Calculated properties

Within transition-state theory on HSE06-D3(BJ)//r²SCAN+rVV10, the reaction OH* + PhCOOH → C7H5O2* + H2O (PhCOOH = benzoic acid) on amorphous SiO<sub>2</sub> film surface with an areal OH density of 4.1/nm² (1.45 nm² cell, gas at 10 Pa) (remark: r2SCAN+rVV10 missed its lab check on sticking probabilities; an unconfirmed saddle; one patch of a glass that a learned potential made; the slab has a lower form; with estimated vibrations) is found to have a log10 of the net turnover frequency in s⁻¹ at 150 °C, neglecting competing reactions of -0.6, a log10 of the net turnover frequency in s⁻¹ at 250 °C, neglecting competing reactions of 1.2, a log10 of the net turnover frequency in s⁻¹ at 350 °C, neglecting competing reactions of 1.0 and a log10 of the net turnover frequency in s⁻¹ at 450 °C, neglecting competing reactions of 0.8.